a mean-field microkinetic model on rev-vdW-DF2 (worse than guessing on published processes) gives thermal ALD of Ir on Ir(111) from Ir(acac)3, then HCHO (doses: 10 Pa for 2 s then 100 Pa for 10 s, with 5 s purges, acac: acetylacetonate) (remark: this model missed its lab check; the model has no sink for the precursor's carbon, so any that stays limits growth; no growth of Ir, with solid C favoured; that may be false, as this functional puts deposition too far uphill) a net growth per cycle (GPC) of Ir at 100 °C of 0.00 atoms/nm² and a net growth per cycle (GPC) of Ir at 200 °C of 0.00 atoms/nm².